Computed values

crystal & symmetry & system & theory & result \\
\hline
ZrSiC2 & P3m1 & - & PET-OMat-S+D3(BJ) (machine-learned potential) & lowest zone-centre optic mode frequency (negative when imaginary) 146.4 cm^-1 \\
Ba3As2Sb & P-62m & - & PBEsol & lowest zone-centre optic mode frequency (negative when imaginary) 46.65 cm^-1; average κL at 300 K 1.217 W m⁻¹ K⁻¹; κph(300 K) perpendicular to the c axis 1.316 W m⁻¹ K⁻¹; lattice thermal conductivity in the c direction at 300 K 1.020 W m⁻¹ K⁻¹; average lattice thermal conductivity of the isotopically pure crystal at 300 K 1.219 W m⁻¹ K⁻¹ \\
HgAsAlSeTe3 & P1 & - & r2SCAN & lowest zone-centre optic mode frequency (negative when imaginary) 32.09 cm^-1 \\
Sr2CdS3 & Immm & - & r2SCAN & lowest zone-centre optic mode frequency (negative when imaginary) -61.37 cm^-1; mean high-frequency relative permittivity 5.235; n_avg (long-wavelength limit, mean over directions) 2.288 \\
WPtAg & P4/nmm & - & HSEsol & lowest zone-centre optic mode frequency (negative when imaginary) 42.28 cm^-1 \\
Ru2NiAl3 & P4/mmm & - & PBEsol & lowest zone-centre optic mode frequency (negative when imaginary) 125.6 cm^-1 \\
YVOSe2 & C2/m & - & PBEsol & lowest zone-centre optic mode frequency (negative when imaginary) 75.35 cm^-1 \\
D019 WCo3 & - & under uniaxial strain of -1% in the [0001] direction & PBEsol & lowest zone-centre optic mode frequency (negative when imaginary) 110.3 cm^-1 \\